| Crystal | Case | Method | Remark | Result |
|---|---|---|---|---|
| α-quartz silica | Cu_i, in the q = +1 charge state | r²SCAN | - | O Bader charge (mean of 2 atoms, 1.9 Å from defect centre) -1.58 e; O Bader charge (mean of 2 atoms, 2.5 Å from defect centre) -1.63 e; Bader partial charge q on one oxygen atom lying 2.6 Å from the defect center -1.63 e; Bader partial charge q on one oxygen atom lying 2.7 Å from the defect center -1.63 e; Si Bader charge (mean of 4 atoms, 2.8 Å from defect centre) 3.25 e; Bader partial charge q on one oxygen atom lying 3.3 Å from the defect center -1.63 e |
| hydroxylated alpha-phase Al2O3 (0001) with 15.3 × 10¹⁴ bridging OH groups per cm² | surface O atom (bonded to 2 Al, and to Al of the adsorbate; accepting an H bond from O; level with the adsorbate-free surface's top heavy atom) beside the adsorbed product of the step O-AlMe2* + H2O → O-AlMe(OH)* + CH4 (earlier: AlMe3 monomer binds at O-H and loses Me as CH4), coverage = 0.73/nm2 | r2SCAN on r2SCAN+rVV10 geometries | the product may have lower forms | ground-state partial charge on O from Bader analysis -1.64 e; final-state Bader charge of O, including the core-hole charge -0.93 e |
| monoclinic HfO2(-111) hydroxylated to 2.3 bridged and 2.3 terminal OH groups/nm² | O atom (in F4HMoO; bonded to H and Mo, and to Hf of the surface) of the adsorbed product of the step O-MoF5* + H2O → O-MoF4(OH)* + HF (earlier: MoF6 binds at O-H and loses F as HF), coverage = 0.76/nm2 | r2SCAN on r2SCAN+rVV10 geometries | the product may have lower forms | ground-state partial charge on O from Bader analysis -1.19 e; final-state Bader charge of O, including the core-hole charge -0.94 e; ΔN_Bader of the adsorbate (core-hole state minus ground state, overestimates charge transfer) 0.31 |